DFT results

wurtzite AlN (P6_3mc), Li-S pair (Li_Al–S_N), charge 0, spin 1/2, about Cs symmetry, nucleus: Al with 4 N at 1.87 to 1.90 Å, 1.9 Å from the atom with the most spin, mean of 2 alike by hybrid DFT (HSE06) => quadrupole coupling constant CQ(²⁷Al) 5.51 MHz, quadrupole asymmetry parameter 0.46, spin density integrated over the atom's Voronoi cell -0.002 electrons, Ns↑ − Ns↓ in the atom's PAW sphere -0.003 electrons, atomic p spin population ρp (PAW sphere) -0.005 electrons, Nd↑ − Nd↓ in the atom's PAW sphere 0.004 electrons
corundum (Al2O3), Ge-O pair (Ge_Al–O_i), charge 0, spin 1/2, about C1 symmetry, nucleus: Al with 7 O at 1.85 to 2.15 Å, 1.87 Å from the atom with the most spin by PBEsol on HSE06 geometries (remark: this charge is never the stable one) => quadrupole coupling constant CQ(²⁷Al) 2.27 MHz, spin density integrated over the atom's Voronoi cell -0.004 electrons